Simulation summary

crystal	symmetry	system	method	remark	ΔE_f [eV]
tetragonal Pt₂NiGa	No. 123	neutral antisite Pt on the Ga sublattice, 32-atom cell, from the pure elements	r²SCAN+rVV10	-	1.4
monoclinic ordered ZnS₀.₅Te₀.₅	No. 8	neutral vacant S site (site 1 of 3), 36-atom cell, from the pure elements	PBEsol	doubtful: it relaxed to a cell whose proportions differ from the given one's by over 8%	3.4
orthorhombic WMo₂VSe₈	No. 25	neutral Mo self-interstitial, 24-atom cell, from the pure elements	optB88-vdW	doubtful: the cells may differ in a second way, such as a distortion that only some of them made, so their differences needn't come from the stated change	1.8
MgZn2-type KNa₂	-	neutral Na self-interstitial, 36-atom cell, K-rich	BLYP	-	0.7
monoclinic YAg₄Al₈	No. 12	neutral antisite Ag on the Al sublattice (12-fold site), 26-atom cell, from the pure elements	PET-OMat-S (machine-learned potential)	-	-0.4
monoclinic YPb₂SbO₆	No. 12	neutral antisite Y on the Sb sublattice, 40-atom cell, from the pure elements	HSE06	doubtful: it includes the strain energy of another functional's geometry	-1.1
rhombohedral ordered CdSe₀.₁₂₅Te₀.₈₇₅	No. 160	neutral vacant Te site (site 7 of 7), 48-atom cell, from the pure elements	revTPSS	doubtful: it includes the strain energy of another functional's geometry	2.5
cubic Ba₂ZrRuO₆	No. 225	neutral vacant O site, 30-atom cell, from the pure elements	LDA	doubtful: it includes the strain energy of another functional's geometry	5.3
tetragonal Nb₅Fe₄Si₄	No. 87	neutral antisite Fe on the Nb sublattice (12-fold site), 26-atom cell, from the pure elements	PBEsol	doubtful: the cells may be in different spin or electronic states, so their differences needn't come from the stated change	1.1
monoclinic BaPtP₂	No. 10	neutral vacant P site, 32-atom cell, from the pure elements	vdW-DF2	doubtful: it includes the strain energy of another functional's geometry	1.4
cubic CuInGa₄O₈	No. 216	neutral vacant O site (next to 1 Cu and 3 Ga), 28-atom cell, from the pure elements	r²SCAN+rVV10	doubtful: it includes the strain energy of another functional's geometry	4.6
Hf2Ru6C	Fm-3m	neutral Ru vacancy, 36-atom cell, from the pure elements	TM	doubtful: it includes the strain energy of another functional's geometry	2.5